First-principles data

indium monoarsenide (InAs), (110)-oriented film, thickness ~9 Å, N replacing the outermost As atoms by HSE06@PBE → ionization potential (IP) 5.20 eV
ordered Hf0.5Ti0.5SSe in Cm, monoclinic, nanosheet, 1L by PBE+D3(BJ) → ionization potential (IP) 5.47 eV
CaGaGeH in P3m1, (11-20) surface, 10.4 Å film by DFT-LDA → ionization potential (IP) 4.26 eV
Ga3AlN3P in Cm, (010) surface, 6.7 Å film by DFT-LDA → ionization potential (IP) 5.58 eV
Mg4S3Te in P3m1, (11-20) surface, 10.4 Å film by rSCAN → ionization potential (IP) 5.81 eV
hafnium(IV) oxide (HfO2) in P42/nmc, tetragonal, (100) surface, 8.9 Å thick by optB88-vdW → ionization potential (IP) 5.52 eV
Cu1 P3 Si2(11-20) surface in P3m1, trigonal, 3.7 Å thick by PBE+D4 → ionization potential (IP) 5.50 eV
ordered Cd0.5Hg0.5S0.5Se0.5(11-20) surface in P3m1, trigonal, 8.4 Å thick by hybrid DFT (HSE06) → ionization potential (IP) 6.23 eV
Hf4ZrSe10 in C2/m, sheet, 2 layers by DFT-LDA → ionization potential (IP) 5.74 eV
B1 magnesium monoxide(001) surface, 4.2 Å thick by DFT (r2SCAN) → ionization potential (IP) 5.54 eV; vs lab value: MgO (Fm-3m): ionisation energy = 6.7 eV (MIES)
hafnium(IV) carbide (HfC) in P63/mmc, hexagonal, (0001) surface, 4.6 Å thick by DFT (r2SCAN) → ionization potential (IP) 3.90 eV
ordered AlAs0.5Sb0.5(100) surface in P-4m2, tetragonal, 14.8 Å thick by HSEsol → ionization potential (IP) 5.38 eV
chalcopyrite zinc silicon diphosphide(110) surface, 3.8 Å thick by DFT (PBEsol) → ionization potential (IP) 5.86 eV
Mo1 S1 Se1 in P63mc, hexagonal, nanosheet, number of layers: 3 by PBE+D3(BJ) (remark: doubtful) → ionization potential (IP) 5.82 eV
zinc gallium sulfide (ZnGa2S4), (101)-oriented film, approximately 9 Å thick, indexed in the ordered unit cell, with Te on the outermost S sites by DFT (PBE) → ionization potential (IP) 5.35 eV
ordered ZnS0.8Te0.2(100) surface in I-4m2, tetragonal, 3.9 Å thick by DFT-LDA (remark: doubtful: the cells may differ in a second way, such as a distortion that only some of them made, so their differences needn't come from the stated change) → ionization potential (IP) 5.10 eV
elemental tin (Sn) in Ia-3, cubic, (110) surface, 5.6-Å-thick slab passivated with hydrogen by DFT (PBE) → ionization potential (IP) 4.78 eV
Al3 In3 S2 Se4, nanosheet by DFT (r2SCAN) (remark: doubtful) → ionization potential (IP) 6.39 eV
In2Al3P2As3 in R3m, (11-20) surface, 4.1 Å film by DFT (PBE) → ionization potential (IP) 5.56 eV
Pt6 S1 Se10 Te1, nanosheet by DFT (PBEsol) (remark: doubtful) → ionization potential (IP) 5.56 eV
SnWO4 in I41md, (110) surface, 4.8 Å film by r2SCAN+D3(BJ) (remark: doubtful: the cells may differ in a second way, such as a distortion that only some of them made, so their differences needn't come from the stated change) → ionization potential (IP) 6.52 eV
ordered In0.5Al0.5P0.5As0.5(11-20) surface in P3m1, trigonal, 10.3 Å thick by DFT (PBE) → ionization potential (IP) 5.13 eV
titanium(IV) oxide (TiO2) in Pnma, orthorhombic, (010) surface, 5.6 Å thick by hybrid DFT (HSE06) → ionization potential (IP) 8.93 eV; vs lab value: TiO2 (anatase, I41/amd): ionisation energy = 7.3 eV (valence band maximum relative to vacuum)
B1 Ga1 P2(11-20) surface in P3m1, trigonal, 5.2 Å thick by HSE06@PBE → ionization potential (IP) 5.76 eV
MgHgZnTe3 in P3m1, (11-20) surface, 6.7 Å film by hybrid DFT (HSE06) → ionization potential (IP) 5.70 eV
ordered Mg0.75Zn0.25O(110) surface in P4/mmm, tetragonal, 6.3 Å thick by DFT (r2SCAN) → ionization potential (IP) 4.92 eV
ordered BiSbSe0.5Te2.5, neutral missing Te atom (V_Te) (next to 2 Bi and 1 Sb) in a sheet, supercell of 20 atoms by DFT (PBEsol) (remark: doubtful) → ionization potential (IP) 4.76 eV
Se1 Sn1 Te1 Zn1(11-20) surface in R3m, rhombohedral, 8.1 Å thick by DFT (PBE) → ionization potential (IP) 4.99 eV
cadmium monoxide (CdO) in F-43m, cubic, (110) surface, 10.8 Å thick by DFT (r2SCAN) → ionization potential (IP) 5.92 eV
ordered In0.6Al0.4As0.4Sb0.6(100) surface in Imm2, orthorhombic, 6.7 Å thick by PBE+D3(BJ) → ionization potential (IP) 4.73 eV
plumbous fluoride (PbF2), (001)-oriented film, ~8 Å thick by DFT (PBEsol) → ionization potential (IP) 6.46 eV
ordered In0.5Ga0.5P(11-20) surface in P3m1, trigonal, 6.0 Å thick by HSE06@PBE → ionization potential (IP) 5.94 eV